| compound | symmetry | method | result |
|---|---|---|---|
| tetragonal Co1 Ge2 Ir1 La1 | I-4m2, #119 | HSE06 | density of states within about 0.2 eV of the Fermi level 0.261 states/eV per atom |
| tetragonal Ir9 Nb2 Rh1 | P4/mmm, #123 | PET-OMat-S (machine-learned potential) | bulk modulus 306 GPa |
| tetragonal Cs1 Na1 Te1 | P4/nmm, #129 | PBEsol | volume 39.1 Å³ per atom |
| Pt2AgS3 | P-3m1 | HSE06 | calculated band gap 1.03 eV |